DFT results

compound & case & functional & remark & result \\
\hline
amorphous Si3N4 with 4.3 NH2 and 4.3 NH per nm², carrying the product of CoCp(CO)2 → Co(C5H5)(CO)* + CO & reaction Co(C5H5)(CO)* + H2 → Co(C5H5)(CO)(H2) (which leaves the surface, with the co-reactant's H-H bond parted), 1.16 nm² cell & HSE06-D3(BJ)//r2SCAN+rVV10 & not checked against measurements; a lower path may exist; a spin crossing wasn't calculated; a structure isn't fully relaxed; its edge-sharing tetrahedra may be unusually reactive; its electronic state is in doubt; one patch of a glass that a learned potential made; the precursor's own reaction is doubtful; the slab has a lower form & E$_{a}$ from the adsorbed state 0.79 eV; apparent activation energy relative to the separated reactants 0.67 eV \\
native oxide of Co metal (wurtzite CoO(0001) model, 5.7 bridging OH groups per nm²) & reaction [C2H5O]* + Hf(NMe2)4 → NMe2* + [C2H5O]Hf(NMe2)3 (Hf(NMe2)4 = tetrakis(dimethylamido)hafnium) at a full inhibitor layer of ethanol (bound by EtOH + OH* → C2H5O* + H2O; 5.7 per nm²), less one molecule per cell,, supercell area 1.40 nm², p$_{gas}$ = 10 Pa & transition-state theory on r2SCAN+rVV10 & not checked against measurements; from a constrained structure, not a true saddle; with estimated vibrations & Arrhenius activation energy referenced to the adsorbed state at 250 °C 0.79 eV; log10 of the prefactor of the reaction from the adsorbed state in s⁻¹ at 250 °C 9.9; log10 of the forward rate constant from the adsorbed state (s⁻¹) at 250 °C 2.3; log10 of the reaction probability at 250 °C -11.5 \\